{"formula": "tetragonal BTO", "sg": "#99", "case": "+1% [100] uniaxial strain, lateral dimensions fixed", "measured": "BaTiO3 (P4mm): band gap = 3.2 eV (undoped)", "xc": "GW (G₀W₀@PBE)", "calculated band gap [eV]": 3.27}
{"formula": "HfSSe", "sg": "#156", "xc": "GW (G₀W₀@PBE)", "calculated band gap [eV]": 1.30}
{"formula": "NbMo5N6", "sg": "#12", "xc": "DFT (PBEsol)", "calculated band gap [eV]": 0.00}
{"formula": "TiTaSiGe", "sg": "#47", "case": "-3% biaxial strain parallel to (010)", "xc": "LDA (VWN)", "calculated band gap [eV]": 0.00}
{"formula": "Cu2GePSb", "sg": "#99", "case": "constrained to the Cu2GePAs lattice", "xc": "DFT (PBE)", "calculated band gap [eV]": 0.00}
{"formula": "ordered InTe0.25Se0.5S0.25", "sg": "#156", "xc": "HSE06@PBE", "calculated band gap [eV]": 0.59}
{"formula": "Ba4HfO6", "sg": "R-3c", "xc": "HSE06 hybrid DFT", "calculated band gap [eV]": 4.57}
{"formula": "ordered YGa0.5In0.5N2", "sg": "#119", "case": "constrained to the Y2ScInN4 lattice", "xc": "HSEsol", "calculated band gap [eV]": 1.79}
{"formula": "CdZn6O7", "sg": "#12", "xc": "HSE06 hybrid DFT", "calculated band gap [eV]": 2.04}
{"formula": "ScInAl2O6", "sg": "#146", "case": "+2% biaxial strain parallel to (11-20)", "xc": "DFT (PBEsol)", "calculated band gap [eV]": 3.39}
{"formula": "GeBi2S2Te2", "sg": "#119", "case": "under 4 GPa pressure", "xc": "r2SCAN meta-GGA", "calculated band gap [eV]": 0.00}
{"formula": "TlScTe2", "sg": "#123", "case": "constrained to the TlGaTe2 lattice", "xc": "DFT-LDA", "calculated band gap [eV]": 0.00}
{"formula": "ordered In0.25Ga0.75P0.5As0.5", "sg": "#25", "case": "+0.5% biaxial strain parallel to (001)", "xc": "PBE0@PBE", "calculated band gap [eV]": 2.08}
{"formula": "LiLu4AlSe8", "sg": "#216", "xc": "DFT (PBEsol)", "calculated band gap [eV]": 0.53}
{"formula": "Cu3Zn", "sg": "#166", "xc": "MS2", "calculated band gap [eV]": 0.00}
{"formula": "brucite MgH2O2", "case": "+2.25% shear, axes [0001] and [1-100]", "xc": "HSE06@PBE", "calculated band gap [eV]": 6.34}